Task: estimate the DD-RSH-CAM result for Na<sub>Al</sub> in alpha-aluminium oxide [R-3c].
Answer: displacement of Na from the lattice site in charge state 0 0.14 Å